Computed values

rVV10 run on PtCl3I [C2/m], -2.4% biaxial strain in the (001) plane (remark: without LO-TO splitting) finished: ω_max(Γ) = 300 cm-1
DFT-PBEsol run on ordered Ga₀.₂₅Al₀.₇₅Sb [Amm2] (remark: without LO-TO splitting) finished: ω_max(Γ) = 331 cm-1
PET-OMat-S (machine-learned potential) run on MoRh [P4/mmm] (remark: without LO-TO splitting) finished: ω_max(Γ) = 182 cm-1
PET-OMAD-S (machine-learned potential) run on Zr₂CoNi [P2₁/m], under 4 GPa (remark: without LO-TO splitting) finished: ω_max(Γ) = 233 cm-1
DFT-PBEsol run on Na₂CdCl₄ [Cmmm] (remark: without LO-TO splitting) finished: ω_max(Γ) = 220 cm-1
HISS run on Mo₂GaC [R3m] (remark: without LO-TO splitting) finished: ω_max(Γ) = 692 cm-1
PET-MAD-S 1.6+D3(BJ) (machine-learned potential) run on AsSeCl [P3m1] (remark: without LO-TO splitting) finished: ω_max(Γ) = 279 cm-1
DFT-PBEsol run on MgTiRuIr [F-43m], +2% biaxial strain in the (111) plane (remark: without LO-TO splitting) finished: ω_max(Γ) = 356 cm-1